Calculated properties

Compound & Space group & System & Method & Result \\
\hline
orthorhombic TlCuHfS$_3$ & Cmcm, #63 & - & r2SCAN & hole effective mass along the a axis 0.35 m₀; hole effective mass along c 0.94 m₀ \\
rhombohedral CaPt$_5$Sb & R$\bar{3}$, #148 & 121Sb Mössbauer parameters & r2SCAN & Sb Mössbauer isomer shift with respect to InSb 0.61 mm/s; Sb quadrupole coupling constant 9.15 mm/s; principal EFG component V$_{zz}$ at the Sb site -20.9 ×10²¹ V/m²; Sb-site field-gradient asymmetry parameter 0.00 \\